First-principles data

Task: estimate the PBEsol on r²SCAN+rVV10 geometries result for a freestanding rutile-type TiO2 (P42/mnm) nanosheet with (110) faces and a thickness of 6 cation layers (2×1 cell, bare faces, 2 yttrium in place of titanium and 1 oxygen vacancy per 38 Å² cell, dopants in the middle layers) (remark: not checked against measurements).
Answer: solution energy (taking up bixbyite Y2O3 and giving off rutile TiO2) 0.684 eV per Y and magnitude of the change on doping in the vacuum-level step 0.67 eV

Q: What does PBEsol on r²SCAN+rVV10 geometries give for a free-standing (-111) film of 6 cation layers cut from monoclinic (P21/c) Hf0.5Zr0.5O2 (Hf and Zr in alternate planes, bare, doped with 1 Y for Hf and 1 interstitial H per 44 Å² cell, dopants in the second cation layer) (remark: not checked against measurements)?
A: The solution energy (taking up bixbyite Y2O3 and H2O and giving off monoclinic HfO2) is 0.055 eV per Y and the change on doping in the vacuum-level step (face near the dopants minus far face) is 0.08 eV.

Q: What does r²SCAN on r²SCAN+rVV10 geometries give for a free-standing (111) film of 6 cation layers cut from monoclinic (P21/c) ZrO2 (bare, doped with 2 Y for Zr and 1 O vacancy per 49 Å² cell, dopants in the outermost cation layer) (remark: not checked against measurements)?
A: The solution energy (taking up bixbyite Y2O3 and giving off monoclinic ZrO2) is -0.191 eV per Y and the change on doping in the vacuum-level step (face near the dopants minus far face) is -0.27 eV.

Task: estimate the PBEsol on r²SCAN+rVV10 geometries result for a free-standing (110) film of 6 cation layers cut from rutile (P42/mnm) GeO2 (2×1 cell, bare, doped with 2 Y for Ge and 1 O vacancy per 36 Å² cell, dopants in the middle layers) (remark: not checked against measurements).
Answer: solution energy (taking up bixbyite Y2O3 and giving off rutile GeO2) 1.151 eV per Y and magnitude of the change on doping in the vacuum-level step 0.40 eV